DFT results

Task: estimate the harmonic transition-state theory on RPBE//rev-vdW-DF2 result for loss of H from cyclo[C(CH(CH3)2)CH2CH2CH(CH3)CHCH]* to the surface, giving cyclo[C(CH(CH3)2)CH2CH2C(CH3)CHCH]* + H*, on Ru(10-15).
Answer: log10 of the forward rate coefficient in s⁻¹ at 200 °C 11.2, log10 of the forward rate coefficient in s⁻¹ at 300 °C 11.6, log10 of the forward rate coefficient in s⁻¹ at 400 °C 11.9 and lg(k_rev/s⁻¹) at 300 °C, site-normalised, unit coverages 7.9